Computed values

Crystal & System & Functional & Remark & Thermochemical threshold E$_{th}$(0 K) [eV] \\
\hline
gas-phase dissociative ionization e⁻ + MoO(NMe2)2 → MoO(NMe2) + NMe2⁺ (rearranged) + 2 e⁻ & - & B2GP-PLYP-D3(BJ)//ωB97X-D3(BJ) & not checked against measurements & 9.23 \\
gas-phase ion-pair formation e⁻ + Sn(NMe2)3 → Sn(NMe2)2⁻ + NMe2⁺ (rearranged) + e⁻ & - & r²SCAN-D4//ωB97X-D3(BJ) & not checked against measurements & 6.27 \\
gas-phase dissociative ionization e⁻ + SiCl3(NEtMe) → SiCl3 + NEtMe⁺ (rearranged) + 2 e⁻ & - & CCSD(T)//ωB97X-D3(BJ) & not checked against measurements & 9.47 \\
the gas-phase dissociative ionization e⁻ + Ni(C2H4)(CO)2 → Ni(C2H4)(CO) + CO⁺ + 2 e⁻ & - & CCSD(T)//ωB97X-D3(BJ) & not checked against measurements; some of this molecule's thresholds have a large triples correction & 15.64 \\
the gas-phase dissociative ionization e⁻ + Y(NHMe)3 → Y(NHMe)2 + NHMe⁺ (rearranged) + 2 e⁻ & - & r²SCAN-D4//ωB97X-D3(BJ) & not checked against measurements & 9.76 \\
gas-phase ion-pair formation e⁻ + SiF(NMe2) → SiF⁻ + NMe2⁺ (rearranged) + e⁻ & - & PBE0-D3(BJ)//ωB97X-D3(BJ) & not checked against measurements & 8.97 \\
gas-phase dissociative electron attachment e⁻ + WHEt5 → WHEt4⁻ (rearranged) + C2H5 & - & r²SCAN-D4//ωB97X-D3(BJ) & not checked against measurements; a ground state's spin is unsure & 0.88 \\
gas-phase dissociative electron attachment e⁻ + La(NH2)(NEtMe)2 → La(NH2)(NEtMe) + NEtMe⁻ & - & B2GP-PLYP-D3(BJ)//ωB97X-D3(BJ) & not checked against measurements & 2.93 \\
gas-phase ion-pair formation e⁻ + Cr(CO)4(NMe3) → Cr(CO)3(NMe3)⁻ + CO⁺ + e⁻ & - & ωB97M-V//ωB97X-D3(BJ) & not checked against measurements; the double hybrid and the other functionals disagree & 15.18 \\
gas-phase dissociative electron attachment e⁻ + Nb(O)HEt2 → NbHEt2 + O⁻ & - & CCSD(T)//ωB97X-D3(BJ) & not checked against measurements; some of this molecule's thresholds have a large triples correction & 6.55 \\
gas-phase dissociative ionization e⁻ + Ru(NMe2)2 → Ru(NMe2)⁺ + NMe2 + 2 e⁻ & - & CCSD(T)//ωB97X-D3(BJ) & not checked against measurements; a ground state's spin is unsure & 9.86 \\
gas-phase DEA reaction VCl$_{3}$(NCO) + e⁻ → VCl$_{2}$(NCO) + Cl⁻ & - & CCSD(T)//ωB97X-D3(BJ) & not checked against measurements; some of this molecule's thresholds have a large triples correction & -0.24 \\
gas-phase ion-pair formation e⁻ + CrO2(NEtMe)2 → CrO2(NEtMe)⁻ + NEtMe⁺ (rearranged) + e⁻ & - & ωB97M-V//ωB97X-D3(BJ) & not checked against measurements; far from the other functionals; the double hybrid and the other functionals disagree & 5.11 \\
the gas-phase dissociative ionization e⁻ + WO2(OtBu)2 → WO2(OtBu) + OtBu⁺ (rearranged) + 2 e⁻ & - & r²SCAN-D4//ωB97X-D3(BJ) & not checked against measurements & 10.69 \\
gas-phase ion-pair formation e⁻ + MnCp(CO)(PH3) → Mn(CO)(PH3)⁺ + Cp⁻ + e⁻ & - & B2GP-PLYP-D3(BJ)//ωB97X-D3(BJ) & not checked against measurements; a ground state's spin is unsure; spin-contaminated & 7.32 \\
the gas-phase dissociative ionization e⁻ + Cu(nacnac)(OH2) → Cu(OH2) + nacnac⁺ (rearranged) + 2 e⁻ & nacnac: N,N'-dimethyl-2,4-pentanediiminato & PBE0-D3(BJ)//ωB97X-D3(BJ) & not checked against measurements & 7.85 \\
gas-phase dissociative electron attachment e⁻ + Co(MeCp)(C4H6) → Co(C4H6) + MeCp⁻ & ligand: butadiene & PBE0-D3(BJ)//ωB97X-D3(BJ) & not checked against measurements; the double hybrid and the other functionals disagree; a ground state's spin is unsure & 2.09 \\
gas-phase dissociative electron attachment e⁻ + Ti(CH2Ph)Cl3 → Ti(CH2Ph)Cl2⁻ + Cl & - & PBE0-D3(BJ)//ωB97X-D3(BJ) & not checked against measurements & 2.40 \\
gas-phase dissociative ionization e⁻ + Hf(NMe2)(OH) → Hf(OH) + NMe2⁺ (rearranged) + 2 e⁻ & - & r²SCAN-D4//ωB97X-D3(BJ) & not checked against measurements & 9.62 \\
gas-phase ion-pair formation e⁻ + BBr3(NHMe2) → BBr2(NHMe2)⁺ + Br⁻ + e⁻ & - & PBE0-D3(BJ)//ωB97X-D3(BJ) & not checked against measurements & 6.19 \\
gas-phase dissociative electron attachment e⁻ + Co(EtCp)F → Co(EtCp)⁻ + F & - & PBE0-D3(BJ)//ωB97X-D3(BJ) & not checked against measurements & 4.55 \\
gas-phase ion-pair formation e⁻ + Zr(NMe2)3(OSiH3) → Zr(NMe2)2(OSiH3)⁺ + NMe2⁻ + e⁻ & - & r²SCAN-D4//ωB97X-D3(BJ) & not checked against measurements & 8.74 \\
gas-phase dissociative electron attachment e⁻ + ScH(iPr)2 → ScH(iPr) + iPr⁻ & - & r²SCAN-D4//ωB97X-D3(BJ) & not checked against measurements & 2.97 \\
the gas-phase dissociative electron attachment e⁻ + Cr(CO)5(NH3) → Cr(CO)4(NH3)⁻ + CO & - & r²SCAN-D4//ωB97X-D3(BJ) & not checked against measurements & 0.32 \\